DFT results

Crystal  Symmetry  System  Functional  Absolute Seebeck coefficient S(T = 900 K) at doping level N = 1e+18 cm⁻³ [μV/K]  Absolute Seebeck coefficient S(T = 900 K) at doping level N = 1e+19 cm⁻³ [μV/K]  Absolute Seebeck coefficient S(T = 900 K) at doping level N = 1e+20 cm⁻³ [μV/K]  Absolute Seebeck coefficient S(T = 900 K) at doping level N = 1e+21 cm⁻³ [μV/K]
TiNb₃O₆ (titanium niobium oxide)  R-3  valence-band holes  HSE06 + SOC  706  557  359  158
CdZn4Se4S  Imm2  holes  r²SCAN + SOC  682  485  292  135
NbNiTe₅ (niobium nickel telluride)  Cmcm  valence-band holes  HSE06 + SOC  0  0  0  -1
zircon-type TmVO₄  -  CB electrons  r²SCAN + SOC  -664  -466  -271  -105